Calculated properties

Formula, Space group, Case, Method, Remark, Result
HF2⁻-mediated Sn–O bond scission in the SnO2 model cluster Sn(OH)2F-OSn(OH)3 in water, -, "3 further explicit waters, etchant at 1 mol/L, a path on which the metal first binds the new group", r²SCAN-D4/SMD//B3LYP-D4, "this method missed its lab check; the metal has fewer neighbors than in many solids, so may react far more easily than its film; the metal may hold too few waters; ωB97M-V's barriers on metals are below measured ones; forms with a further bridge, which can be much lower, were left out", "free energy of activation ΔG_act (25 °C, max. rise from reactants or any prior minimum) 79.9 kJ/mol; decadic logarithm of the Eyring–Polanyi rate per bond in s⁻¹ at 25 °C with etchant at 1 mol dm⁻³ -1.2"
"dangling bond on a Ge atom bonded to three O, with H added, near the interface of GeO2 on Ge(111)", -, 5.9 Å into the amorphous GeO2 from interface 2, HISS, one site in one model; shallow levels aren't counted; a lower structure may be missing, q for all E_F within the Ge band gap 0.00 e
amorphous In-Ga-Zn oxide (In:Ga:Zn = 3:1:1), -, "Zn atom (bonded to 4 O; 3.06 Å from the defect) at an O vacancy (charge +2; the missing O was bonded to 2 In and 2 Zn; nearest metals Zn at 2.1 Å, In at 2.2 Å, In at 2.4 Å, Zn at 3.1 Å and In at 3.8 Å)", HSE06 on r²SCAN geometries, such values missed their lab check; a learned potential made the glass, QCC C_Q for Zn-67 -19.4 MHz
gas-phase dissociative electron attachment e⁻ + IrCp(vtms) → Ir(vtms) + Cp⁻, -, vtms: vinyltrimethylsilane, ωB97M-V//ωB97X-D3(BJ), not checked against measurements, thermochemical onset at 0 K 2.47 eV
cyclo-C(CH2O)CHCHCHCH adsorbed on Pt(111), -, -, r²SCAN+rVV10//rev-vdW-DF2, the same calculation in rev-vdW-DF2 missed its lab check, "reaction energy to form it from the gases H2O, CH4 and H2 6.44 eV"
α-cristobalite SiO2(101) surface with 4.9 single silanol groups per nm², -, "band of the Si-O stretch of OH bonded to Si (mixed with the motion of the slab's own bonds; the higher in wavenumber of 2 such; 2 modes per cell) at the reacting site after the step Ru(chd)(CO)3 → Ru(chd)(CO)2* + CO (chd = 1,3-cyclohexadiene), 1.6 nm² cell", r²SCAN+rVV10, such values missed their lab check in r2SCAN+rVV10; the product may have lower forms, intensity-weighted average harmonic wavenumber 968 cm^-1; harmonic frequency ω of the deuterated analog (D for H) 950 cm^-1
Ge(111) whose top-layer Ge atoms each carry one H, -, "etch step (*Ge)3GeI + I2(g) → (*Ge)2GeI2 + *GeI (I2 breaking the Ge-Ge back bond), 1.25 nm² cell", RPBE//r²SCAN+rVV10, not checked against measurements, reactant adsorption energy before reaction (negative means binding) 0.04 eV
a shorted capacitor of polar (Pca21) Hf0.5Zr0.5O2 (001) between RuAl(110) electrodes, -, "10 cation planes thick, ordered alloy, CsCl-type RuAl strained to fit the film, abrupt single-domain model, polarization counted from cubic fluorite, planes counted from the interface that the polarization points away from", r²SCAN+rVV10, not checked against measurements, local density of states at the Fermi energy in cation plane 1 0.062 per eV per cation; local density of states at the Fermi energy in cation plane 2 0.0030 per eV per cation; local density of states at the Fermi energy in cation plane 3 0.00022 per eV per cation; local density of states at the Fermi energy in cation plane 4 1.6e-05 per eV per cation; local density of states at the Fermi energy in cation plane 5 1.1e-06 per eV per cation; local density of states at the Fermi energy in cation plane 6 2e-06 per eV per cation
a-Ga-Zn-O (cation ratio Ga:Zn = 2:1), -, "Ga atom (neighbours O at 1.85, 1.86, 1.88 and 1.88 Å; nearest metal Ga at 3.13 Å; 4.32 Å from the defect) at an O vacancy holding one H (charge 0; as H on metal; the missing O was bonded to 2 Ga and 2 Zn; nearest metals Zn at 1.9 Å, Ga at 2.0 Å, Zn at 2.4 Å, Ga at 2.4 Å and Zn at 3.4 Å)", LAK on r²SCAN geometries, a learned potential made the glass; it may ionize in a larger cell; this form is never the stable one in HSE06, s-projected atomic spin population (PAW sphere) 0.007 electrons; p-orbital spin population in the atom's PAW sphere 0.003 electrons; atomic d spin population ρ_d within the PAW radius 0.001 electrons
wurtzite AlN, P63mc, "Hf on Al's site next to Sc on Al's site, charge -1, spin 1, about Cs symmetry, nucleus: Al with 4 N at 1.80 to 1.91 Å, 3.2 Å from the atom with the most spin, mean of 2 alike", DFT-HSE06, -, ²⁷Al quadrupolar coupling constant -4.58 MHz; η_EFG 0.87; spin density integrated over the atom's Voronoi cell 0.014 electrons; s-projected spin magnetization within the atom's PAW sphere 0.003 electrons; p-orbital spin population in the atom's PAW sphere 0.004 electrons; N_d↑ − N_d↓ in the atom's PAW sphere 0.002 electrons
rutile tin dioxide, -, "substitutional zinc on the tin site (Zn_Sn), charge +1, spin 3/2, about Cs symmetry, nucleus: Sn with 6 O at 2.06 to 2.09 Å, 4.24 Å from the atom with the most spin, mean of 2 alike", PBEsol on HSE06 geometries, "a lower, rearranged state exists; not a gapped ground state in this method; the isotropic part lacks core polarization", isotropic component of the tin-119 hyperfine tensor 13.2 MHz; A_dip(¹¹⁹Sn) (A∥ = A_iso + 2A_dip) -0.47 MHz
bare (001) surface of monoclinic HfO2, -, "surface O atom (bonded to 2 Hf, and to Mo of the adsorbate; 0.3 Å below the adsorbate-free surface's top heavy atom) beside intact adsorbed MoF6, coverage 0.95 per nm²", r²SCAN+rVV10, "the surface is metastable, as it has a lower form; partly dissociated, with a bond stretched by over 18%; at best metastable, as a reacted form is lower; a bond of the surface opens", length of the shortest oxygen–hafnium bond 2.29 angstrom; O-Hf bond length (max) 2.39 angstrom; bond length between surface O and adsorbate Mo 1.79 angstrom
reaction Ir(MeCp)(cod)* → Ir(cod)* + (MeCp)* on Ir(211) precovered with 7.7 O per nm², -, "1.82 nm² cell, cod: 1,5-cyclooctadiene", rev-vdW-DF2, this method missed its lab check on clean surfaces' barriers; it binds differently on the clean surface, "change in apparent activation energy relative to the clean surface, both measured from the gas phase 1.99 eV"
"OH on NH2/H-terminated GaN(10-10), one NH2 per top Ga and one H per top N", -, "coverage 1.01 per nm², intact", HSE06-D3//r²SCAN+rVV10, "not checked against measurements; at best metastable, as a reacted form is lower in r2SCAN+rVV10", ΔE_ads (negative means binding) -0.67 eV
NiSi2, Fm-3m, "C trapped at a vacancy of Si, C next to 4 Si, one Ni atom moved from its own site to a site of Si", PBEsol on rescaled r²SCAN geometries, not checked against measurements, "binding energy of interstitial carbon to the vacancy excluding ZPE (positive for attraction) 0.96 eV; trapping energy of interstitial carbon at the vacancy (positive if trapping is favourable, including r2SCAN zero-point energy) 0.97 eV"
amorphous In-Ga oxide (In:Ga = 1:5), -, "Ga atom (bonded to 4 O at 1.83 to 1.92 Å), defect-free, quenched sample 7", r²SCAN with semicore states, such values missed their lab check; a learned potential made the glass, quadrupole interaction constant C_Q of the ⁷¹Ga nucleus 21.3 MHz
Ni segregated to the coincidence interface between Mo(110) and TiN(001), -, "substituting for Mo 1.0 Å from the interface plane, one solute atom per 0.84 nm², matched at 12:10 surface cells, rotated by 26.2°, TiN strained by -1.9% and -4.1%", DFT-r2SCAN, "not checked against measurements; an idealized interface, with no sites tried inside the TiN", impurity segregation energy with respect to the substitutional position in bulk Mo (negative = attractive) -0.83 eV
pristine Mo(110), -, "band of the rock of CH3 bonded to N (the highest in wavenumber of 4 such; one mode per cell) at the reacting site before the step NMe2* + H* → HNMe2 (earlier: HNMe2 dissociates at a bond to H), 1.1 nm² cell", DFT-PBEsol, such values missed their lab check in r2SCAN+rVV10, harmonic vibrational wavenumber ν̃ 1148 cm^-1
CO2 adsorbed on Si-terminated Mo3Si(110) precovered with 17.0 O per nm², -, 1.35 nm² cell, r²SCAN+rVV10//rev-vdW-DF2, the same calculation in rev-vdW-DF2 missed its lab check on clean surfaces; the surface itself rearranges; the layer rearranges into a lower form than its reference; an adsorbed state may be short-lived; the layer has a lower arrangement that the search missed; the search may have missed a lower arrangement of the layer; may include a further rebuilding of the surface, binding energy to the surface (negative if bound) -0.37 eV
hydroxylated α-phase Al2O3(0001) at 15.3 bridging OH per nm², -, "reaction O-H* + Ge(OEt)4 → O-Ge(OEt)3* + EtOH (first ligand exchange), 1.37 nm² cell", rev-vdW-DF2//r²SCAN+rVV10, r2SCAN+rVV10 missed its lab check on barriers, activation energy from the adsorbed state 0.28 eV; barrier height measured from the separated reactants -0.89 eV; transition-state energy relative to the adsorbed products 0.58 eV; overall energy barrier including desorption (largest rise from any state to a subsequent one) 0.80 eV
Sr adatom on a free-standing h-BN monolayer with a 21.8° 5-7 grain boundary with N-N bonds, -, -, RPBE on r²SCAN+rVV10 geometries, the same calculation in r2SCAN+rVV10 missed its lab check, depth of the deepest binding site below the free-atom energy (positive if bound) 1.57 eV; penetration transition-state energy vs. free atom 3.54 eV; ΔE_min (ref. adatom on pristine sheet) -1.70 eV; E_TS for penetration vs. adatom on the pristine sheet 3.41 eV
otherwise H-covered Ge(001)-2×1, -, "reaction SiH3CH3(g) → SiH3* + CH3* (dissociative adsorption; SiH3 goes to the Sn atom and CH3 to the Ge atom) at the two atoms of one dimer (bare Ge and bare Sn), 2.56 nm² cell", rev-vdW-DF2//r²SCAN+rVV10, r2SCAN+rVV10 missed its lab check on barriers; the saddle covers only part of the step, activation energy from the adsorbed state 1.43 eV; E_TS − E(separated reactants) 1.00 eV
aqueous cleavage of the Si-H bond of SiH(NH2)2-H (a cluster model of hydrogen-rich nitride or polysilazane) by F⁻, -, "3 further explicit waters, etchant at 1 mol/L, associative path", ωB97M-V/SMD//B3LYP-D4, this method missed its lab check, "relative electronic energy of the third intermediate, post-cleavage with a new group bonded to the central atom, referenced to the infinitely separated reactants -44.8 kJ/mol; electronic energy of the fourth transition state relative to the separated reactants (Si-N breaks and H transfer) -30.0 kJ/mol; electronic energy of the product complex relative to the isolated reactants -101.1 kJ/mol"
a-InGaZnO (In:Ga:Zn = 2:3:1), -, "O atom (bonded to 2 In, 1 Ga and 1 Zn at 1.92 to 2.36 Å), defect-free, quenched sample 6", r²SCAN with semicore states, "such values missed their lab check; a learned potential made the glass; the sign means little, as η is near 1", nuclear quadrupole coupling constant C_Q of ¹⁷O 1.32 MHz